Compound	Space group	Theory	Electron effective mass [m0]
SnHgCu2Se3S	No. 8	HSE06+SOC	0.08
BaS3	P21212	r²SCAN+rVV10	0.46
Mn5(SO3)2(SO4)(OH)4·2H2O	No. 11	r²SCAN+U	0.85
C20H11N3	No. 2	r²SCAN+rVV10	2.40
C8H7NO3S	No. 11	r²SCAN+rVV10	7.00
ErNaCs2Br6	No. 225	r²SCAN+rVV10	1.50
SrMgF4 (strontium magnesium fluoride)	No. 88	r2SCAN	0.54
B1 sodium iodide	-	r²SCAN+rVV10	0.28